2H-AlN, defect pair of a titanium substitutional on aluminum and a zinc substitutional on aluminum, charge -1, spin 1/2, about Cs symmetry, nucleus: Ti with 4 N at 1.90 to 2.10 Å, part of the defect and with the most spin by DD-PBE0 on HSE06 geometries (remark: not checked against measurements) → quadrupole coupling constant eQV_zz/h for titanium-47 28.1 MHz
anatase TiO2 (I41/amd, No. 141), cobalt substitutional on titanium, charge -2, spin 3/2, about C2 symmetry, nucleus: Ti with 6 O at 1.83 to 2.00 Å, 3.76 Å from the atom with the most spin, mean of 2 alike by r2SCAN on HSE06 geometries (remark: not checked against measurements) → quadrupole coupling constant eQV_zz/h for titanium-47 -23.0 MHz
HfSiO4 (I41/amd, No. 141), defect pair of a phosphorus substitutional on silicon and a titanium substitutional on hafnium, charge -3, spin 1, about C1 symmetry, nucleus: Ti with 7 O at 2.10 to 2.44 Å, part of the defect and with the most spin by HSE06 (remark: not checked against measurements) → quadrupole coupling constant eQV_zz/h for titanium-47 46.6 MHz, EFG asymmetry (Vxx − Vyy)/Vzz 0.80